{"formula": "Ag2ZnSiS4(010)/SrTa4O11(10-12) interface", "xc": "r2SCAN+rVV10", "work of separation per unit area [J m-2]": 0.91, "interface dipole (ID) [eV]": 1.09}
{"formula": "monoclinic ZrNiPt6", "sg": "C2/m", "xc": "r2SCAN + spin-orbit coupling", "nickel orbital moment m_orb for the [−0.44 0 1] spin direction [μ_B]": 0.031, "Ni orbital magnetic moment (spin quantization axis along b) [μ_B]": 0.033}
{"formula": "hexagonal BABF", "sg": "P-62c", "case": "vanadium atom occupying an Al lattice site", "xc": "r2SCAN with HSE06 band edges", "zero-phonon energy for electron capture at a centre of charge +1 [eV]": 4.79, "reorganization energy for electron capture by the q = +1 defect [eV]": 1.33, "mean energy of the phonons coupled to electron capture by a center of charge +1 [meV]": 97, "Huang–Rhys factor S (lower bound, electron capture, q = +1)": 13.7, "classical barrier for electron capture by multiphonon emission at a center of charge +1 [eV]": 2.26, "vertical emission energy for radiative electron capture by the +1 state [eV]": 3.46}
{"formula": "orthorhombic Lu3BC3", "sg": "Cmcm", "xc": "r2SCAN + spin-orbit coupling", "remark": "The undoped crystal's own electrons and holes change the coefficient by 10 μV/K or more up to 10²¹ per cm³ at 300 K, up to 10²¹ at 600 K and up to 10²¹ at 900 K, and the second set's often at heavier doping and lower temperature too. Those values, of which some even have their sign reversed, hang on the overlap, and on giving electrons and holes the same relaxation time. r2SCAN can close a real gap", "undoped thermopower S at 300 K with relaxation time inversely proportional to the DOS [μV/K]": 1, "undoped thermopower S at 600 K with relaxation time inversely proportional to the DOS [μV/K]": 7}
{"formula": "monoclinic KCu4AsS4", "sg": "P21", "case": "geometry optimized with r2SCAN", "xc": "G0W0@r2SCAN, plus r2SCAN's shift by spin-orbit coupling", "calculated smallest valence-to-conduction band separation at the same k-point [eV]": 2.22}
{"formula": "Ibam Ba2ZnBi2(010) on Ia-3 In2O3(100)", "xc": "r2SCAN+rVV10", "work of separation per unit area [J m-2]": 1.30}
{"formula": "cubic LiGaSi", "sg": "F-43m", "xc": "r²SCAN", "h⁺ polaron eff. mass [m₀]": 0.17}
{"formula": "orthorhombic FrPd2Sb", "sg": "Pmmn", "xc": "r2SCAN+rVV10", "visible transmittance T_vis at a film thickness of 10 nm [%]": 51}
{"formula": "tetragonal Ba2RhPt3In4", "sg": "P-4m2", "xc": "r²SCAN", "EFG asymmetry (Ba)": 0.02, "main component V_zz of the EFG tensor at Rh [×10²¹ V/m²]": 2.38}
{"formula": "monoclinic K3Tb(PO4)2", "sg": "P21/m", "case": "300 K", "xc": "r²SCAN", "lattice thermal conductivity along the b axis within a single 100 nm grain [W/mK]": 1.6}
{"formula": "trigonal Bi4SnTe7", "sg": "P-3m1", "xc": "HSE06 + spin-orbit coupling", "intrinsic a-axis thermopower at 300 K [μV/K]": 39, "intrinsic a-axis thermopower at 600 K [μV/K]": -14, "intrinsic a-axis thermopower at 900 K [μV/K]": -43, "Seebeck coefficient along c at zero doping and T = 300 K [μV/K]": 353, "Seebeck coefficient along c at zero doping and T = 600 K [μV/K]": 266, "Seebeck coefficient along c at zero doping and T = 900 K [μV/K]": 197}
{"formula": "Fm-3m PtIn2(110) on Fddd BaAu2P4(001)", "xc": "r2SCAN+rVV10 with HSE06 band edges", "remark": "this method failed a lab check: a barrier's change between two metals on one substrate", "n-type barrier height [eV]": 0.44, "p-type barrier height [eV]": 0.32}
{"formula": "triclinic copper(II) selenate", "sg": "P-1", "case": "300 K", "xc": "r²SCAN", "median heat-carrier MFP [nm]": 13, "median τ_ph (heat carriers) [ps]": 5.4}
{"formula": "orthorhombic Ag2GeTe2Se", "sg": "Cmc21", "xc": "GW (G0W0@HSE06)", "calculated smallest valence-to-conduction band separation at the same k-point [eV]": 0.98}
{"formula": "monoclinic Sc2Cr2C3", "sg": "C2/m", "xc": "r2SCAN + spin-orbit coupling", "chromium orbital moment m_orb for the [−0.84 0 1] spin direction [μ_B]": -0.006}
{"formula": "orthorhombic BaAu2SnSe4", "sg": "C2221", "xc": "r2SCAN+rVV10", "Au NQCC (absolute value) [MHz]": 545, "highest pure quadrupole resonance frequency of gold [MHz]": 274}
{"formula": "tetragonal YHfTiIr2", "sg": "I-4m2", "xc": "r²SCAN", "main component V_zz of the EFG tensor at Ir [×10²¹ V/m²]": -17.1, "EFG asymmetry (Ir)": 0.19}
{"formula": "tetragonal Zr2CoNi3Si4", "sg": "P-4m2", "xc": "r2SCAN + spin-orbit coupling", "magnetic anisotropy constant K [MJ/m³]": -0.043, "E_MCA [meV per magnetic atom]": -0.036}
{"formula": "CaSn5Te6", "sg": "C2/m", "case": "at 300 K", "xc": "r2SCAN+rVV10", "lattice contribution to the thermal conductivity [W/mK]": 1.0, "κ_lat without phonon-isotope scattering [W/mK]": 1.0, "lattice contribution to the thermal conductivity with 100 nm grains [W/mK]": 0.98, "lattice contribution to the thermal diffusivity [mm²/s]": 0.81, "mode-heat-capacity-weighted average anharmonic linewidth as a percentage of frequency": 6.6}
{"formula": "La2S3", "sg": "Pnma", "xc": "r2SCAN + spin-orbit coupling", "remark": "The undoped crystal's own electrons and holes change the coefficient by 10 μV/K or more up to 10¹⁸ per cm³ at 900 K, and the second set's often at heavier doping and lower temperature too. Those values hang on the gap, and on giving electrons and holes the same relaxation time. r2SCAN usually makes a gap too narrow. HSE06 gives these bands a gap of 1.68 eV", "undoped thermopower S at 600 K with relaxation time inversely proportional to the DOS [μV/K]": -1053}
{"formula": "Fm-3m Ag(111) on C2/c CaAl4O7(11-1)", "xc": "r2SCAN+rVV10", "remark": "this method failed a lab check: work of separation", "work of separation per unit area [J m-2]": 0.63}
{"formula": "orthorhombic VMn2Rh3", "sg": "Pmmm", "xc": "r2SCAN + spin-orbit coupling", "magnetic anisotropy constant K [MJ/m³]": 0.79, "E_MCA [meV per magnetic atom]": 0.13}
{"formula": "orthorhombic Li2RuTeO6", "sg": "Pnn2", "xc": "r2SCAN shifted to the HSE06 gap", "α at 589 nm (direct transitions only) [per μm]": 30}
{"formula": "CdSnP2(101)/ZnSnP2(101) interface, lattice match 3", "xc": "r2SCAN+rVV10", "interfacial dipole step Δ_dip [eV]": -0.59}
{"formula": "tetragonal Ba4ZnGa", "sg": "P4/mmm", "xc": "r2SCAN+rVV10", "main component V_zz of the EFG tensor at Zn [×10²¹ V/m²]": 0.79, "EFG asymmetry (Zn)": 0.00, "Zn NQCC (absolute value) [MHz]": 2.34, "highest pure quadrupole resonance frequency of zinc [MHz]": 0.703}
{"formula": "rhombohedral Co2CrTe6", "sg": "R3", "xc": "r²SCAN", "universal elastic anisotropy index": 0.14}
{"formula": "orthorhombic BaPtCuAl5", "sg": "Imm2", "xc": "r²SCAN", "main component V_zz of the EFG tensor at Pt [×10²¹ V/m²]": -3.34, "EFG asymmetry (Pt)": 0.57}
{"formula": "Ga4Sb3As", "sg": "I-42m", "case": "As vacancy", "xc": "HSE", "transition level (+/−) above E_v [eV]": 0.40, "transition level (+/−) below E_c [eV]": 0.48}
{"formula": "M'-yttrium tantalate", "sg": "P2/c", "case": "Ta_i", "xc": "r2SCAN with HSE06 band edges", "300 K emission peak width (FWHM) for capture of a CBM electron by the +5 charge state [eV]": 0.62}
{"formula": "tetragonal Hf2IrIn", "sg": "P4/mmm", "xc": "r²SCAN", "main component V_zz of the EFG tensor at Hf [×10²¹ V/m²]": 4.01, "Hf NQCC (absolute value) [MHz]": 327, "highest pure quadrupole resonance frequency of hafnium [MHz]": 70.1, "main component V_zz of the EFG tensor at Ir [×10²¹ V/m²]": -22.3, "EFG asymmetry (Ir)": 0.00}
{"formula": "orthorhombic Sr(VO)2(PO4)2", "sg": "Fdd2", "xc": "r2SCAN+U", "RMS atomic displacement (Sr, a axis, 298 K) [angstrom]": 0.085, "rms displacement u_rms of Sr along [010] at T = 298 K [angstrom]": 0.092, "Sr c-axis RMS displacement at 298 K [angstrom]": 0.077, "RMS atomic displacement (V, a axis, 298 K) [angstrom]": 0.065, "rms displacement u_rms of V along [010] at T = 298 K [angstrom]": 0.064, "V c-axis RMS displacement at 298 K [angstrom]": 0.064}
{"formula": "orthorhombic aluminium sulfide", "sg": "Cmc21", "xc": "r2SCAN+rVV10 and r2SCAN", "h⁺ polaron eff. mass [m₀]": 2.3}